ordered SrHf0.5Zr0.5O3 in Pmna, no. 53 | DFT-r2SCAN (remark: doubtful: it includes the strain energy of another functional's geometry) | formation energy: -3.69 eV per atom
ordered In0.75Ga0.25Se0.75S0.25 in P3m1, no. 156, point defect Hg_Ga, -1.6% biaxial strain in the (0001) plane (indexed on the ordered cell), 1 in 4 | PBE+D3(BJ) (remark: doubtful) | substitution energy: 1.24 eV
(11-20) hexagonal lanthanum(III) oxide surface, film thickness 3.9 Å | HSE06@PBE | electron affinity: 1.06 eV; vs experimental value: La2O3 (P-3m1): electron affinity 1.9 eV
(11-20) InScZnO4 surface in R3m, no. 160, film thickness 8.5 Å | DFT-PBEsol | electron affinity: 3.52 eV
(11-20) NiAs-type lanthanum monoiodide surface, film thickness 8.0 Å | DFT-PBEsol | density of states within about 0.2 eV of the Fermi level: 0.901 states/eV per atom
(010) TiGeO4 surface in Cmmm, no. 65, film thickness 9.6 Å | DFT-HSE06 | ionization energy: 8.56 eV
In5GaN6 in P3m1, no. 156, point defect H_i^0, 36-atom supercell | DFT-PBE | largest shift of a host atom: 0.573 Å
tetragonal zirconium oxide, point defect Ta_Zr, Ta doping level: 25% | DFT-PBE | net spin moment of the cell: 0.965 μB | largest spin moment on one atom: 0.310 μB
(11-20) R8 silicon surface, H-terminated 7.0 Å slab | DFT-PBEsol | ionization energy: 4.79 eV
Ti2CoNiSi2 in Pmn21 | DFT-PBE | lattice constant a: 3.670 Å | lattice constant b: 6.151 Å | lattice constant c: 6.973 Å
ordered Ga0.5Al0.5N in P4/mmm, no. 123, point defect v_N^0 (next to 4 Al and 2 Ga), referenced to the elemental phases, 32 atoms per supercell, biaxial ε∥ = +0.8% in (001) | DFT-PBEsol | formation energy: 4.16 eV
(10-10) CdZn2Se3 surface in P6_3mc, no. 186, film thickness 3.5 Å | DFT-PBE | calculated smallest direct gap: 2.163 eV